DFT (r2SCAN) run on SrNiO2 [Pnma, No. 62] finished: bulk modulus = 52 GPa